Computed values

formula; space group; theory; magnetization M [μB per atom]
W₂(PO₄)₃; P2₁/c, no. 14; r2SCAN+U; 0.0
Eu₂Mn(BO₃)₂; C2/m, no. 12; r2SCAN+U; 0.8